DFT results

HSE06 hybrid DFT run on β-Ga2O3 in No. 12, Be_Ga-F_O, charge +1, spin 1/2, on the Ga site with 4 O at a mean 1.84 Å and the O site with 3 Ga at a mean 1.91 Å, about C1 symmetry, nucleus: Ga with 4 O at 1.81 to 1.93 Å, 1.93 Å from the atom with the most spin (remark: the isotropic part lacks core polarization) finished: ⁶⁹Ga isotropic hyperfine coupling = -67.8 MHz, axial hyperfine coupling constant b of ⁶⁹Ga (with A∥ = a + 2b) = -1.24 MHz
PBEsol on HSE06 geometries run on alpha-GaN, B_Ga-Fe_Ga, charge 0, spin 5/2, about C1 symmetry, nucleus: Ga with 4 N at 1.95 to 1.96 Å, 3.21 Å from the atom with the most spin (remark: the isotropic part lacks core polarization) finished: ⁶⁹Ga isotropic hyperfine coupling = 9.57 MHz, axial hyperfine coupling constant b of ⁶⁹Ga (with A∥ = a + 2b) = 1.20 MHz
DD-PBE0 on HSE06 geometries run on zinc-blende GaAs in F-43m, Si on As's site next to Zn on Ga's site, charge -1, spin 1/2, about C3v symmetry, nucleus: Ga with 1 Si at 2.38 Å and 3 As at 2.46 to 2.49 Å, 2.38 Å from the atom with the most spin, mean of 3 alike (remark: the isotropic part lacks core polarization) finished: ⁶⁹Ga isotropic hyperfine coupling = -12.3 MHz, axial hyperfine coupling constant b of ⁶⁹Ga (with A∥ = a + 2b) = 3.31 MHz
PBEsol on HSE06 geometries run on alpha-Al2O3 in No. 167, Ga_Al-Ga_Al, charge -1, spin 1/2, about C1 symmetry, nucleus: Ga with 4 O at 1.98 to 2.27 Å, part of the defect and with the most spin (remark: this charge is never the stable one; the isotropic part lacks core polarization) finished: ⁶⁹Ga isotropic hyperfine coupling = 7488 MHz, axial hyperfine coupling constant b of ⁶⁹Ga (with A∥ = a + 2b) = 2.29 MHz
PBEsol on HSE06 geometries run on zinc blende GaP in No. 216, O_P-Te_P, charge +1, spin 1/2, about C1 symmetry, nucleus: Ga with 4 P at 2.36 Å, 3.87 Å from the atom with the most spin, the lower in isotropic coupling's size of 2 such (remark: this charge is never the stable one; the isotropic part lacks core polarization) finished: ⁶⁹Ga isotropic hyperfine coupling = 101 MHz, axial hyperfine coupling constant b of ⁶⁹Ga (with A∥ = a + 2b) = 4.21 MHz